Calculated properties

DSH gives Mg2Cu4SiGeS6Se2 [Cm] (at 15 GPa) a theoretical lowest direct bandgap of 2.412 eV.

optB86b-vdW gives Se3 Ta2 [P2_1/m, #11] (-3% isotropic strain within the (001) plane) a theoretical energy gap of 0.00 eV.

DFT (PBEsol) gives MnFe2Pt9 [P4/mmm] (remark: not the ground state; without LO-TO splitting) a highest Γ-point phonon frequency of 216 cm^-1.

SCAN+rVV10 gives Ba1 Fe1 O5 Sr2 [Immm, #71] (spin polarization neglected) (remark: doubtful: it includes the strain energy of another functional's geometry) an energy relative to the ferromagnetically initialized state of 1071 meV per Fe atom.

DFT-LDA predicts that C10H24N2O4 [C2/m] has a direction-averaged hole mass mh (harmonic mean) of 3.924 m₀.

optB88-vdW predicts that C16 Co3 Cr1 N1 O14 [P2_1/m, #11] has a theoretical lowest direct bandgap of 1.552 eV.

rVV10 predicts that C6H18N8O6S2 [P-1, #2] (-1.2% isotropic strain within the (001) plane) has a theoretical lowest direct bandgap of 2.776 eV.

DFT-LDA predicts that Hf3SSe5 [P31m] (remark: doubtful: the gap is so narrow that the bands may be inverted) has a CBM effective mass of 0.39 m₀.

WC predicts that Cu4 Lu4 S1 Se7 [Imm2, #44] (remark: doubtful: it includes the strain energy of another functional's geometry) has a formation energy from the elements of -0.96 eV atom⁻¹.

HSE06 hybrid DFT gives As2 Ba2 Cu1 Li1 [P-6m2, #187] a theoretical lowest direct bandgap of 1.195 eV.

r2SCAN+D3(BJ) predicts that Bi2Sb4SeTe8 [P3m1] (+4.5% shear strain between [1-100] and [11-20]) has a theoretical lowest direct bandgap of 0.175 eV.

SevenNet-l3i5+D3(BJ) (machine-learned potential) gives Li1 Na1 O6 Ta2 [R3, #146] (R3 atomic arrangement with 46% mixed pairs) a mean atomic volume of 12.0 Å^3/atom.